Compound & Symmetry & Case & Method & Result \\
\hline
Cd$_6$MnTe$_7$ & R3m, No. 160 & - & MACE-MPA-0 (machine-learned potential) & softest optical mode frequency at q = 0 (negative if unstable) 15.68 cm⁻¹ \\
Sc$_5$RhAu$_4$ & P4/mmm, No. 123 & - & SevenNet-l3i5 (machine-learned potential) & Voigt–Reuss–Hill shear modulus 24.47 GPa; Hill-averaged Young's modulus 68.44 GPa; elastic modulus C$_{11}$ 133.6 GPa; elastic modulus C$_{12}$ 97.63 GPa; elastic modulus C$_{13}$ 103.6 GPa; elastic modulus C$_{33}$ 135.3 GPa \\
GaBiO & R$\bar{3}$m, No. 166 & - & r2SCAN meta-GGA & E$_{form}$ -0.80 eV atom⁻¹ \\
Ta$_3$Nb$_2$Fe & Cmmm, No. 65 & antiferromagnetic order between adjacent (010) planes & HSE06 hybrid DFT & N(E) within ~0.4 eV of E$_F$ 0.875 states/eV per atom; largest on-site spin moment 2.820 μB \\